{"compound": "Ca3Ga", "space_group": "Fm-3m", "system": "at 2 GPa", "method": "r2SCAN+D4", "density of states within about 0.2 eV of the Fermi energy [states/eV per atom]": 0.688, "avg. Fermi velocity vF [10⁵ m/s]": 3.680}